{"formula": "C₁₀H₁₂N₄O₅Se", "sg": "P1", "xc": "HSE06+D3", "remark": "doubtful: two programs disagree under rVV10", "directionally averaged hole effective mass (harmonic mean) [mₑ]": 5.103}
{"formula": "Cs₂RbLaF₆", "sg": "Fm-3m", "xc": "SOGGA", "ΔEf [eV atom⁻¹]": -3.2}